DFT results

Mn2CoB2 [P4/mbm] by r2SCAN+rVV10 -> volume 9.0 Å³/atom